DFT results

With DFT (r2SCAN), we obtain for As substituting for Si at the Σ19 (331)[1-10] symmetric tilt grain boundary in diamond-cubic Si (most stable site, charge +1, one solute atom per 0.97 nm²) (remark: no finite-size charge correction) a solute-to-nearest-Si distance for the As solute of 2.35 Å and a Voronoi polyhedral volume of the As solute atom of 20.2 Å3.